Calculated properties

[DFT-r2SCAN] TaAl₃ [I4/mmm], D022, uniaxial [100] tension under a fixed hydrostatic pressure of 8 GPa, all other stress components relaxed, stress and strain taken as increments from the hydrostatic state (remark: past the first instability in r2SCAN): distance between the Ta-Al neighbours that the load stretches most (at 13.8% tensile strain) = 2.998 Å, distance between the Ta-Al neighbours that the load stretches most (at 14.5% tensile strain) = 3.010 Å, distance between the Ta-Al neighbours that the load stretches most (at 15% tensile strain) = 3.020 Å, distance between the Ta-Al neighbours that the load stretches most (at 15.3% tensile strain) = 3.026 Å, distance between the Ta-Al neighbours that the load stretches most (at 15.6% tensile strain) = 3.032 Å, distance between the Ta-Al neighbours that the load stretches most (at 16.2% tensile strain) = 3.097 Å